Task: estimate the r2SCAN result for neutral interstitial In (In$_{i}$) in indium gallium arsenide In$_{5}$Ga$_{3}$As$_{8}$ [#6] (32 atoms per supercell, pure elements as reference) (remark: doubtful).
Answer: E$_{form}$ 3.25 eV

Task: estimate the PBEsol result for a neutral Ag monovacancy (VAg) (site 3 of 3) in intermetallic Pt$_{7}$Ag$_{5}$ [#12] (36-atom supercell, Ag-rich conditions).
Answer: E$_{form}$ 1.05 eV